Simulation summary

formula  symmetry  method  magnetic anisotropy energy density [MJ/m³]  magnetic anisotropy ΔE [meV per magnetic atom]
Ti-Fe-Co compound Ti6FeCo  No. 139  r²SCAN + spin-orbit coupling  -0.10  -0.038
potassium beryllium chromium sulfide (KBeCrS3)  No. 63  r²SCAN + spin-orbit coupling  0.038  0.028